First-principles data

HISS gives Sn on Al's site in rhombohedral LaAlO3 [R-3c] (net spin 1 μB at charge 0 and 0 μB at charge -1) (remark: one charge is never the lowest (negative U); such values missed their lab check) an energy released on relaxing charge state 0 from the equilibrium geometry of charge state -1 to its own of 1.59 eV, a Huang–Rhys factor in charge state 0, starting from the geometry of charge state -1 of 44, an effective vibrational energy ħΩ of the charge 0 state along the 0/-1 configuration coordinate of 31 meV, an effective vibrational energy ħΩ of the charge -1 state along the 0/-1 configuration coordinate of 35 meV and an emission FWHM at 0 K for hole capture in charge state -1 of 0.61 eV.
DD-r2SCAN gives P on N's site next to interstitial F in wurtzite GaN [P63mc] (net spin 0 μB at charge +1 and 1 μB at charge 0) (remark: one charge is never the lowest (negative U); such values missed their lab check) an energy released on relaxing charge state +1 from the equilibrium geometry of charge state 0 to its own of 1.65 eV and an energy released on relaxing charge state 0 from the equilibrium geometry of charge state +1 to its own of 2.16 eV.
r2SCAN meta-GGA predicts that H_i in zinc-blende ZnSe [F-43m, no. 216] (total spin moment of 1 μB in the 0 charge state and 0 μB in the -1 charge state) (remark: one charge is never the lowest (negative U); such values missed their lab check) has an energy released on relaxing charge state -1 from the equilibrium geometry of charge state 0 to its own of 0.99 eV.
HISS predicts that the Al_Si-C_Si associate in beta-Si3N4 (total spin moment of 0 μB in the -1 charge state and 1 μB in the -2 charge state) (remark: the pair isn't bound at some charges; such values missed their lab check) has an energy released on relaxing charge state -1 from the equilibrium geometry of charge state -2 to its own of 1.35 eV, a Huang–Rhys factor in charge state -1, starting from the geometry of charge state -2 of 18, an effective vibrational energy ħΩ of the charge -1 state along the -1/-2 configuration coordinate of 70 meV, an effective vibrational energy ħΩ of the charge -2 state along the -1/-2 configuration coordinate of 42 meV and an emission FWHM at 0 K for hole capture in charge state -2 of 0.44 eV.